{"compound": "boron nitride (BN)", "space_group": "F-43m", "system": "interstitial nitrogen (N_{i}), charge +1, spin 1, about D2d symmetry, nucleus: B with 4 N at 1.54 to 1.57 Å, 3.6 Å from the atom with the most spin, mean of 8 alike", "method": "r²SCAN on HSE06 geometries", "remark": "in a test radical the isotropic part was over 25% off the all-electron value", "isotropic component of the boron-11 hyperfine interaction [MHz]": 3.32, "¹¹B anisotropic hyperfine constant b (A∥ = a + 2b) [MHz]": 0.78}